* Lu2Ca3O6(0001) slab (P-3m1): the study of adsorption in HSE06 (starting from r2SCAN's structures) E_ad of F using HSE06 2.33 eV
* Hf3O3N2 (Cmc2_1): DFT (r2SCAN) mass per unit volume 9.15 g/cm3, ΔE vs. competing phases -18 meV per atom, E_coh 7.64 eV/atom
* ordered Hf1.5Ti1.5C2Bi (P3m1): DFT (r2SCAN) (remark: with spin-orbit coupling) ΔE vs. competing phases 42 meV per atom
* MgIrAl2 (Fm-3m), (100) surface: learned potential, on a structure that it relaxed and DFT didn't adsorption energy of CO predicted by a machine-learned interatomic potential on its own optimized structure, with no DFT optimization -0.78 eV
* SnCa3Se4 (Cmmm): hybrid DFT (HSE06) ΔE_f -1.73 eV/atom
* BeAl2SiN4 (C2221), neutral N vacancy, N-rich: DFT (r2SCAN) ΔE_f 5.99 eV
* BaMn(SO4)2 (P321), (01-11) surface: r2SCAN+U surface energy per unit area 0.52 J m-2
* AlW3Hf2(0001) slab (P6_3/mmc): DFT (r2SCAN) surface energy per unit area 2.62 J m-2
* Ga5Ni6LiO16 (C2): DFT (r2SCAN) maximum atomic magnetic moment μ_max 1.63 μB, volume magnetization μ_0M 0.00 T, energetic preference for ferromagnetism over the lowest-lying alternative ordering -2 meV per magnetic atom
* Ga3InSe5 (P3m1): r2SCAN+rVV10 G 19 GPa, elastic modulus (E) 48 GPa
* MgLa2O2Se2 (P4_2/nmc): r2SCAN+rVV10 ΔE_f -2.88 eV/atom
* ordered Mg0.75Zn0.25CoSn0.25Ge0.75 (P4/nmm): DFT (r2SCAN) magnetic moment 0.00 μB per atom
* Pt2CuO3 (P2/m): DFT (r2SCAN) G 43 GPa, elastic modulus (E) 120 GPa
* AgS (R-3m): r2SCAN+rVV10 mass per unit volume 5.39 g/cm3, ΔE vs. competing phases 160 meV per atom, E_coh 3.06 eV/atom, density of states at the Fermi energy 0.24 per eV per atom
* AlInTeO6 (P312): r2SCAN+rVV10 theoretical direct band gap 2.92 eV
* Ga2Ni6O9 (R-3): r2SCAN+U maximum atomic magnetic moment μ_max 1.65 μB, volume magnetization μ_0M 0.00 T, energetic preference for ferromagnetism over the lowest-lying alternative ordering -58.8 meV per magnetic atom
* orthorhombic InLaO3(1 0 0) slab: DFT (r2SCAN) r2SCAN molecular adsorption energy of H2 -0.13 eV
* AlAuSr (P-6m2): DFT (r2SCAN) bulk modulus B_0 52 GPa
* Mo3Nb4Ta5B4C8 (Amm2): DFT (r2SCAN) G 209 GPa, elastic modulus (E) 515 GPa
* Bi2O3 (P1): hybrid DFT (HSE06) theoretical band gap 3.11 eV; vs measured: Bi2O3 (α, monoclinic, P21/c): band gap = 2.8 eV
* HgRh2Se4 (Fd-3m): r2SCAN+rVV10 ΔE_f -0.46 eV/atom
* Sn2Pt3 (Cmcm): DFT (r2SCAN) magnetic moment 0.00 μB per atom
* VNiLiO4(1 0 0) slab (P4_122), slab: large: the study of adsorption in HSE06 (starting from r2SCAN+rVV10's structures) N2 adsorption energy (HSE06) -0.07 eV
* SiC (Pnnm): DFT (r2SCAN) ΔE_f -0.26 eV/atom; vs measured: SiC (3C, F-43m): formation enthalpy = -62.7 kJ/mol (298 K)